Simulation summary

Calculations on CaLaAgGa (space group F-43m) with rSCAN yield an electronic density of states near the Fermi level (within about 0.2 eV) of 0.612 states/eV per atom and an average band velocity magnitude at EF of 4.715 10⁵ m/s. With DFT-r2SCAN, we obtain for orthorhombic KLi2F3 (space group Immm) (biaxially strained by -0.8% in the (010) plane) (remark: without LO-TO splitting) a top zone-centre optical mode of 506 cm-1.